Calculated properties

hydroxylated wurtzite ZnO(10-10) slab with surface densities of 3.0 terminal OH, 3.0 bridging OH and 3.0 H2O per nm², surface Zn atom (bonded to 4 O, and to O of the adsorbate; 1.3 Å below the adsorbate-free surface's top heavy atom) beside reacted hexafluoroacetylacetone (enol) (split into C5HF6O2 (on Zn) and H (on O)), 0.75 nm⁻² coverage by r2SCAN ΔSCF on r2SCAN+rVV10 geometries (remark: its lab check passed, but had no case like this; other products may be lower) => ΔBE(Zn 2p3/2) vs. the substrate peak 0.35 eV, Zn 2p3/2 CLS in the initial-state approximation, relative to the substrate peak -0.20 eV, final-state contribution to the Zn 2p3/2 core-level shift relative to the substrate peak 0.55 eV